{"formula": "BiInO2", "sg": "R-3m", "xc": "HSEsol", "calculated E_gap [eV]": 0.0}
{"formula": "Co4IrRu", "sg": "Amm2", "case": "(010)-oriented surface, 3.9 Å thick film", "xc": "DFT (r2SCAN)", "remark": "doubtful: it includes the strain energy of another functional's geometry", "surface energy per unit area [J/m^2]": 2.7}
{"formula": "FeSi-type RuGe", "case": "Si_{Ru}, site fraction 1/16", "xc": "BLYP", "remark": "doubtful: it includes the strain energy of another functional's geometry", "ΔE_sub [eV]": 1.7}
{"formula": "InRuO4", "sg": "P2/c", "case": "(001)-oriented surface, 5.2 Å thick film", "xc": "HSEsol", "remark": "not the ground state", "ionisation energy [eV]": 6.6}
{"formula": "Zr5N5O2", "sg": "C2/m", "case": "neutral C interstitial, 36-atom cell, from the pure elements", "xc": "WC", "remark": "doubtful: it includes the strain energy of another functional's geometry", "E_form [eV]": 2.6}
{"formula": "Cs2OsCl6", "sg": "Fm-3m", "xc": "PBEsol+SOC", "magnetic moment per atom [μ_B/atom]": 0.2}
{"formula": "Ga3RuTb", "sg": "Pm-3m", "case": "Cu_{Ru}, site fraction 1/6", "xc": "DFT (r2SCAN)", "remark": "doubtful: the cells may be in different spin or electronic states, so their differences needn't come from the stated change", "DOS within ~0.4 eV of EF [states/eV per atom]": 0.476, "spin polarization near the Fermi level [%]": -22.68, "net μ_spin per cell [Bohr magnetons]": 36.05}
{"formula": "SrBi2SnO6", "sg": "R3", "case": "neutral Bi vacancy (site 1 of 2), 30-atom cell", "xc": "DD-RSH-CAM", "remark": "doubtful", "net μ_spin per cell [Bohr magnetons]": 1}